Calculated properties

MoPt₂Zn (space group P4/mmm) was studied in vdW-DF-cx, where its minimum optical phonon frequency ω_min at the Γ point (imaginary modes negative) equals 96.44 cm-1.

HfZrTiS₆ (space group Cm) (+2.4% uniaxial strain along [010]) was studied in DD-RSH-CAM, where its computed lowest direct bandgap equals 1.575 eV.

VNb₂ (space group I4/mmm) was studied in PET-OMat-S (machine-learned potential), where its minimum optical phonon frequency ω_min at the Γ point (imaginary modes negative) equals 154.0 cm-1.

RbNaMgO₂ (space group C2/c) was studied in r2SCAN, where its smallest first-neighbour distance of rubidium equals 2.943 Å and its d_max from Rb to its first coordination shell equals 3.240 Å.

Within HSE06, delafossite PdCoO2 (space group R-3m) (at 2.5 GPa) is found to have an electronic DOS in a window of about ±0.2 eV centered on the Fermi energy of 0.078 states/eV per atom.

Cs₂TeCl₄I₂ (space group I4/mmm) (at 1.5 GPa) was studied in DD-RSH-CAM, where its computed band gap equals 2.72 eV.

Within PBEsol, LiCuInAlS₄ (space group I4̄) is found to have a K_0 of 61 GPa.

Experimentally, MoSe2 (P63/mmc) has a smallest direct gap of 1.57 eV (300 K, A exciton transition energy, exciton binding not added). Within PBE0, 3R-MoSe₂ is found to have a computed lowest direct bandgap of 2.557 eV.

Co3ZnC (space group Pm-3m) was studied in HSE06, where its computed band gap equals 0.00 eV.

Within vdW-DF2, PbZn₃O₄ (space group P4̄m2) (remark: without LO-TO splitting) is found to have a highest optical phonon frequency at Γ of 451 cm-1.

Within HSE06, Mg₂AuRh (space group P4/mmm) is found to have an electronic DOS in a window of about ±0.2 eV centered on the Fermi energy of 0.194 states/eV per atom.

Li₂PtO₃ (space group C2/m) (+0.75% uniaxial strain along [100]) was studied in r2SCAN, where its low-frequency dielectric constant equals 18.6.

HfNbCSb (space group P6₃mc) was studied in PBEsol, where its minimum optical phonon frequency ω_min at the Γ point (imaginary modes negative) equals 75.15 cm-1, its phonon-limited basal-plane resistivity at 300 K equals 20.44 micro-ohm cm, its phonon-limited resistivity along the c axis at 300 K equals 23.65 micro-ohm cm, its electron-phonon mass enhancement parameter λ equals 0.287 and its electron MFP at 300 K equals 10.51 nm.

CsCo₂P₂ (space group I4/mmm) was studied in PBEsol+SOC, where its electronic DOS in a window of about ±0.2 eV centered on the Fermi energy equals 0.442 states/eV per atom.

PbZn4Te3Se2 (space group C2/m) was studied in r2SCAN, where its ⟨d_NN⟩ (Zn site, 6-fold coordination) equals 2.836 Å.

Within HSE06, SnSi₃O₈ (space group Pmmm) is found to have a computed lowest direct bandgap of 5.148 eV.

Within SG4, SrCuIn (space group C2/m) (on the lattice of SrAgIn) is found to have an electronic DOS in a window of about ±0.2 eV centered on the Fermi energy of 0.570 states/eV per atom.

TaMoSe₂Te₂ (space group P3m1) was studied in r2SCAN+rVV10, where its computed band gap equals 0.00 eV.

Within HSE06, Ag₄SiGeS₆ (space group Cm) is found to have a computed lowest direct bandgap of 1.230 eV.

Within PBEsol, BaLiIn₃ (space group I4̄m2) is found to have a minimum optical phonon frequency ω_min at the Γ point (imaginary modes negative) of 48.01 cm-1.

Within r2SCAN, CaO₃ (space group Aea2) (+1% biaxial strain in the (001) plane) is found to have a minimum optical phonon frequency ω_min at the Γ point (imaginary modes negative) of 88.36 cm-1, an average electronic part of the relative permittivity of 2.994 and an orientationally averaged refractive index in the long-wavelength limit of 1.730.

CdN₂F₂ (space group C2/m) was studied in SevenNet-0+D3(BJ) (machine-learned potential), where its volume equals 16.6 Å³ per atom.

CsKRb₂Na₄Te₄ (space group I4mm) was studied in r2SCAN+D4, where its minimum optical phonon frequency ω_min at the Γ point (imaginary modes negative) equals 45.32 cm-1, its average electronic part of the relative permittivity equals 3.888, its orientationally averaged refractive index in the long-wavelength limit equals 1.972 and its signed birefringence (n_ε − n_ω) equals -0.016.

Within BEEF-vdW, MgTiPd2 (space group Fm-3m) (on the lattice of MgHfPd2) (remark: without LO-TO splitting) is found to have a highest optical phonon frequency at Γ of 238 cm-1.

Y4Se3SCl4 (space group Fmm2) was studied in LDA, where its electron effective mass m* equals 0.68 m₀.

Sc₄Ga₃N₇ (space group R3̄m) was studied in PET-OMat-S (machine-learned potential), where its minimum optical phonon frequency ω_min at the Γ point (imaginary modes negative) equals -83.01 cm-1.

Sr₄NiPtZn₂N₂ (space group I4/mmm) was studied in AM05, where its electronic DOS in a window of about ±0.4 eV centered on the Fermi energy equals 0.645 states/eV per atom and its mixing enthalpy with respect to P4/mmm Sr₂NiZnN and P4/mmm Sr₂PtZnN equals -8.509 meV atom⁻¹.

HgInPS (space group R3m) was studied in PET-MAD-S 1.6 (machine-learned potential) (remark: without LO-TO splitting), where its highest optical phonon frequency at Γ equals 332 cm-1.

Within PBEsol, LaNi₂As₂ (space group I4/mmm) (-0.75% biaxial strain in the (001) plane) is found to have a computed band gap of 0.00 eV.

MgAlIn₂ (space group I4̄m2) (+3% biaxial strain in the (001) plane, other dimensions held) was studied in HSE06 (remark: doubtful: the k-mesh, or the interpolation on it, may be too coarse), where its electronic DOS in a window of about ±0.2 eV centered on the Fermi energy equals 0.383 states/eV per atom and its mean Fermi velocity ⟨v_F⟩ equals 12.79 10⁵ m/s.

Within r2SCAN, MnGaSi (space group I4/mmm) (+2% biaxial strain in the (001) plane, other dimensions held) is found to have an average nearest-neighbor distance ⟨d_NN⟩ of 2.435 Å, a smallest first-neighbour distance of silicon of 2.372 Å and a d_max from Si to its first coordination shell of 3.000 Å.

Within HSE06, Ti₄HfRu (space group P4/mmm) (remark: without LO-TO splitting) is found to have a highest optical phonon frequency at Γ of 330 cm-1.